At the r2SCAN+D3(BJ) level, a Pd substitutional on Mg in Mg₂C (Fm-3m) (1 in 32) (remark: doubtful: it includes the strain energy of another functional's geometry) shows an energy of substitution of 2.0 eV.
At the GGA-PBEsol level, TaCo₃(0001) surface (P6₃/mmc) (6.2 Å film) shows a mean nearest-neighbor separation of 2.489 angstrom, a height difference between the highest and lowest nuclei in the film of 4.077 angstrom and a minimum distance between any two atoms of 2.469 angstrom.
According to MACE-MPA-0 (machine-learned potential), Ta₂V₂Cr₇WMo₄ (I-42m) has a bulk modulus B of 274 GPa.
At the DFT-LDA level, Fe substituting for Si in Ag2SiS3 (Cmc21) (1 in 6) (remark: doubtful: it includes the strain energy of another functional's geometry) shows an energy of substitution of 1.5 eV.
According to PET-OMAD-S (machine-learned potential), Na3AsS4 (Pmn21) has a bulk modulus B of 23 GPa.
At the PET-OMat-S (machine-learned potential) level, Co₇RhZn₄B₄ (P1) shows a polycrystalline shear wave velocity of 3.174 km/s and an elastic Debye temperature θ_D of 483.6 K.
At the GGA-PBEsol level, Co₃Pd(100) surface (I4/mmm) (5.4 Å film) shows a magnetization M of 1.5 μB/atom.
According to WC, a neutral Au interstitial in BaAuIn3 (I4mm) (25-atom cell) has a density of states within about 0.4 eV of the Fermi energy of 0.391 states/eV per atom.
According to TM, a Co substitutional on Pt (12-fold site) in Sc₂Pt₃CuSi₄ (P-4m2) (1 in 12) has a density of states within about 0.4 eV of the Fermi energy of 0.481 states/eV per atom.
At the LAK level, La₃YSb₄ (Cmmm) shows a density of states within about 0.4 eV of the Fermi energy of 0.118 states/eV per atom.
At the GGA-PBEsol level, a Zn substitutional on Al in B20 PdAl (1 in 16) shows an energy of substitution of 1.0 eV.
At the SevenNet-0 (machine-learned potential) level, a neutral Y vacancy in Ba₂YAuO₆ (Fm-3m) (40-atom cell, from the pure elements) shows a defect formation energy of 10.1 eV.
At the WC level, NiAu₄Cu₂ (I4/mmm) (remark: doubtful: it includes the strain energy of another functional's geometry) shows an E_form of 0.0 eV per atom.
At the DFT-LDA level, TiMoAuAl (Pmmm) shows a density of states within about 0.4 eV of the Fermi energy of 0.656 states/eV per atom.
According to PBEsol+SOC, a neutral Rb vacancy (11-fold site) in Rb2CoI4 (P21/m) (28-atom cell) (remark: doubtful: the moment doesn't fit the electron count, so bands are partly filled on this k-mesh) has a M_tot per cell of 12.78 μB, a largest atomic spin magnetic moment of 2.324 μB and a largest single-atom μ_orb (magnitude) of 0.196 μB.
According to PET-OMat-S (machine-learned potential), Zr₃TiFe₂As₃ (Amm2) has a polycrystalline shear wave velocity of 3.198 km/s and an elastic Debye temperature θ_D of 416.4 K.